Calculated properties

Compound	System	Functional	Remark	Si 2p3/2 core-level binding energy (CLBE, from the surface's pre-adsorption vacuum level, aligned to one measured peak) [eV]	Si 2p3/2 chemical shift referenced to the substrate's own Si 2p3/2 line [eV]
Si(110) with a full monolayer of H, one bound to each top Si atom	surface Si atom (bonded to H and 2 Si, and to O of the adsorbate; 0.2 Å above the adsorbate-free surface's top heavy atom; one of 2 alike) beside reacted N2O (split into N2 (with no bond to the surface) and O (on Si)), adsorption density 0.80 nm⁻²	HSE06 ΔSCF on r²SCAN+rVV10 geometries	other products may be lower	104.95	0.99